When the reactant complex of the gas-phase reaction Mo(MeCp)(CO)(NO) + Si(NH2)(OSiH3)3 → MoH(NHSi(OSiH3)3)(MeCp)(CO)(NO) (singlet; second reactant: a molecular model of an amino group on oxide; surface modeled: silicon oxynitride) is calculated with ωB97X-D3(BJ), the r(H–N) of the scissile bond is 1.01 Å, the Mayer bond order (MBO) of the H–N bond cleaved during the reaction is 0.93, the Mo–H separation for the bond created by the reaction is 4.12 Å, the Mo-H MBO (bond formed on reaction) is 0.00, the Mo–N separation for the bond created by the reaction is 4.03 Å and the Mo-N MBO (bond formed on reaction) is 0.00.